* InAuPd$_4$ (P-1, no. 2): PBEsol density of states N(E) averaged over approximately E$_F$ ± 0.4 eV 0.622 states/eV per atom
* Cr$_2$HfSiC$_4$ (P3m1, no. 156): r2SCAN volume per atom 11.5 A^3/atom